TaHfKRbON₃ (R3m) by HSE06 -> calculated VBM–CBM gap 2.34 eV
Se₈S (C2) by HSE06 -> calculated VBM–CBM gap 2.02 eV
magnesium tetraphosphide (P2₁/c) by HSE06 -> calculated VBM–CBM gap 1.19 eV
BNH₂ (Pmc2₁) by HSE06 -> calculated VBM–CBM gap 4.60 eV
WBaO₃F₂ (P2₁), start: r²SCAN by GW (G0W0 from r2SCAN) -> calculated VBM–CBM gap 6.04 eV
barium metaphosphate (P3̄1m) by r2SCAN -> calculated VBM–CBM gap 5.50 eV
Ba2Ir3O9 (I23) by r2SCAN -> calculated VBM–CBM gap 0.00 eV
Ga₂HgS₂ (C2/m) by r2SCAN+rVV10 -> calculated VBM–CBM gap 0.16 eV
Be₅Ag₂S₆ (P4̄m2) by HSE06 -> calculated VBM–CBM gap 2.03 eV
Mn₄Sb₂S₇ (P1̄) by HSE06 -> calculated VBM–CBM gap 1.46 eV
CdCu₂BS₃Br (Pmn2₁) by HSE06 -> calculated VBM–CBM gap 1.85 eV
Ga₂Pt (I4/mcm) by r2SCAN -> calculated VBM–CBM gap 0.00 eV; vs experiment: Ga2Pt (CaF2 type, Fm-3m): band gap 0 eV (a metal, no gap)
AlLiSi₇As₂ (P3̄m1) by HSE06 -> calculated VBM–CBM gap 0.00 eV
WNaO₂N (C2/c) by HSE06 -> calculated VBM–CBM gap 4.09 eV
Cs4Hg3Zn3Ge2Se12 (C2) by HSE06 -> calculated VBM–CBM gap 1.71 eV
PNS (P2₁2₁2₁) by HSE06 -> calculated VBM–CBM gap 3.91 eV